Calculated properties

Calculations on Al₃Cu₂Eu (P6/mmm) with DFT-PBEsol yield a crystal density of 5.902 g/cm³, a ⟨d_NN⟩ of 2.643 Å, a unit-cell parameter a of 5.374 Å, a lattice constant c of 4.050 Å and an average Eu-site bond length (18 nearest neighbors) of 3.277 Å.
Calculations on Ta₄As₅ (I4/m) with SOGGA (remark: doubtful: it includes the strain energy of another functional's geometry) yield an enthalpy of formation of -0.3 eV per atom.
With optPBE-vdW, we obtain for Ni2CuSn4 (R-3m) (on the lattice of Ni2AuSn4) a density of states N(E) averaged over approximately E_F ± 0.2 eV of 0.455 states/eV per atom.
With hybrid DFT (HSE06), we obtain for InGa6As7 (R3m) (-2.4% biaxial strain in the (0001) plane) a calculated electronic band gap of 1.0 eV.
Calculations on BaCaMnO4 (I4mm) (+1.5% uniaxial strain along [001], other dimensions held) with hybrid DFT (HSE06) yield a calculated electronic band gap of 2.2 eV.
With PET-MAD-S 1.6 (machine-learned potential), we obtain for AgCdAlTe3 (Cm) (-0.8% biaxial strain in the (001) plane) a ΔE vs. the undeformed cell of 0.652 meV atom⁻¹ and an average in-plane normal stress (+ tensile, − compressive) of -0.415 GPa.
With optB86b-vdW, we obtain for VSi2C3 (Cmc21) (Cmc21 order with 44% unlike pairs) a net spin moment of 0.2 μB/atom.
Calculations on WTa₂N₃ (P3) (-1.5% (0001) biaxial strain) with DFT (r2SCAN) yield a density of states N(E) averaged over approximately E_F ± 0.4 eV of 0.388 states/eV per atom, a ΔE vs. the undeformed cell of 10.90 meV atom⁻¹ and an average in-plane normal stress (+ tensile, − compressive) of -10.07 GPa.